Computed values

crystal & symmetry & system & functional & lattice thermal conductivity (κl) along [100] [W/(m·K)] & b-direction phonon thermal conductivity kph [W/(m·K)] & lattice thermal conductivity along the c axis [W/(m·K)] \\
\hline
BeP2N4 & R-3 & at 600 K & r²SCAN & 28 & 28 & 44 \\
HfZr2Se6 & No. 164 & at a temperature of 600 K & r²SCAN+rVV10 & 4.8 & 4.8 & 0.60 \\